Simulation summary

(10-10) Nb2IrAl3 surface (space group P63/mmc), 8.9-Å-thick slab by r2SCAN+SOC → density of states within about 0.2 eV of the Fermi level 0.465 states/eV per atom
RuCo2PtAl4 (space group R-3m) by r²SCAN → density of states within about 0.2 eV of the Fermi level 0.435 states/eV per atom, shear modulus (Hill average) 106.3 GPa, Young's modulus (Hill average) 272.1 GPa, elastic constant C11 361.3 GPa, elastic constant C12 136.8 GPa, elastic constant C13 119.1 GPa
Zr3PdAu2Zn3 (space group P-62m), (10-10) surface, 19.3 Å film by HISS → density of states within about 0.2 eV of the Fermi level 0.562 states/eV per atom
CsVSe2 (space group C2/c), (100) surface, 10.5 Å film by vdW-DF-cx → density of states within about 0.2 eV of the Fermi level 0.682 states/eV per atom, spin polarisation near the Fermi level 47.05 %, largest spin moment on one atom 2.173 μB
Dy2CuGa (space group P4/mmm) by HSE06 (remark: not the ground state) → density of states within about 0.2 eV of the Fermi level 0.576 states/eV per atom, spin polarisation near the Fermi level 25.74 %, largest spin moment on one atom 5.121 μB
Ca3PtAl3Sn2 (space group P-62m) by GGA-PBEsol → density of states within about 0.2 eV of the Fermi level 0.366 states/eV per atom, shear modulus (Hill average) 42.51 GPa, Young's modulus (Hill average) 105.0 GPa, elastic constant C11 105.0 GPa, elastic constant C12 37.86 GPa, elastic constant C13 48.18 GPa
(1 0 1) Sc4ZrPd5 surface (space group P4/mmm), 9.5-Å-thick slab by r²SCAN → density of states within about 0.2 eV of the Fermi level 0.731 states/eV per atom
LaIrAuGa2 (space group P4/nmm), (100) surface, 4.3 Å film by vdW-DF-C09 → density of states within about 0.2 eV of the Fermi level 0.469 states/eV per atom
BaAuZnGa2 (space group I-4m2) by r²SCAN → density of states within about 0.2 eV of the Fermi level 0.567 states/eV per atom
(0 0 1) MgRuO4 surface (space group P2/c), 12.6-Å-thick slab by AM05 → density of states within about 0.2 eV of the Fermi level 0.671 states/eV per atom
(1 1 0) Nb8Ir surface (space group I4/mmm), 6.8-Å-thick slab by HSE12s → density of states within about 0.2 eV of the Fermi level 0.812 states/eV per atom
(1 0 0) NbMo4 surface (space group I4/m), 7.1-Å-thick slab by r2SCAN+rVV10 → density of states within about 0.2 eV of the Fermi level 0.986 states/eV per atom